Compound & Space group & System & Method & Remark & CBM effective mass [m₀] \\
\hline
ordered Sc$_{0.25}$In$_{0.5}$Al$_{0.25}$N & P4/mmm & - & SCAN & - & 0.15 \\
C16H8N2 & P-1 & at 4 GPa & LDA & - & 1.46 \\
Cs2Na2ZrSe4 & C222 & - & GAM & - & 0.51 \\
LiNbO2 & P63/mmc & -1.5% uniaxial strain along [1-100] & HSE06 & - & 1.41 \\
In$_{3}$Ga$_{2}$AlP$_{6}$ & Pm & under 1.5 GPa & r2SCAN & - & 0.18 \\
scandium niobate & P$\bar{4}$m2 & - & MGGAC & doubtful & 0.71 \\
Cd$_{2}$ZnWO$_{6}$ & P2$_{1}$/c & sheared by +4.5% between the [001] and [010] axes & PBEsol & doubtful & 0.61 \\
C$_{5}$H$_{5}$ClIN & P2$_{1}$/m & uniaxial strain ε = -1.5% along [001] & HSE06+D3 & doubtful & 2.82 \\
Cu$_{2}$HgSiS$_{2}$Se$_{2}$ & Fmm2 & - & TASK & - & 0.20 \\
Na$_{2}$ZnSnSe$_{4}$ & I$\bar{4}$2m & under 2 GPa & revTPSS & - & 0.42 \\
C9Fe3O9Te2 & P-1 & at 0.5 GPa & r2SCAN+rVV10+SOC & doubtful & 4.75 \\
Li$_{2}$HgSnS$_{2}$Te$_{2}$ & P1 & - & r2SCAN & - & 0.26 \\
Pb$_{5}$CdSe$_{3}$Te$_{3}$ & P3m1 & - & EV93 & - & 0.21 \\
Al2Te3 & I41md & - & LDA & - & 0.36 \\
Cd3HgSe4 & Pmm2 & - & mBEEF & - & 0.07 \\
Sn2GeZnS4 & Pm & - & r2SCAN+rVV10 & - & 0.70 \\
CB4Cl6O & R3m & +1.5% shear strain between [11-20] and [0001] & HSE06+D3 & doubtful: two programs disagree under rVV10 & 2.54 \\
Ga$_{2}$Se$_{2}$Te & I4$_{1}$md & biaxially strained by +0.75% in the (001) plane & SOGGA & - & 0.34 \\
MgPb$_{4}$SSe$_{4}$ & I4/m & under 6 GPa & HSE06 & - & 0.20 \\
HfZrTi2O8 & Cm & -2.4% biaxial strain in the (001) plane, other dimensions held & r2SCAN & - & 0.93 \\
K$_{3}$Na$_{2}$AuO$_{2}$Te & P$\bar{4}$m2 & biaxially strained by -2% in the (001) plane & HLE17 & - & 0.68 \\
TlZnSbBr6 & P312 & - & vdW-DF3-opt2 & - & 1.06 \\
LiAgIn$_{2}$Se$_{4}$ & I$\bar{4}$ & biaxially strained by +2% in the (100) plane & r2SCAN & - & 0.15 \\
ordered NaO$_{4}$I$_{0.5}$Br$_{0.5}$ & I$\bar{4}$m2 & - & PBEsol & - & 0.65 \\